Computed values

HSE06 run on beta-trisilicon tetranitride (P6_3/m, hexagonal), substitutional Hf on the Si site finished: d_min(Hf–N), q = 0 = 1.98 Å, Hf off-site displacement, q = 0 = 0.15 Å, d_min(Hf–N), q = -1 = 2.00 Å, Hf off-site displacement, q = -1 = 0.30 Å, d_min(Hf–N), q = -2 = 2.00 Å, Hf off-site displacement, q = -2 = 0.32 Å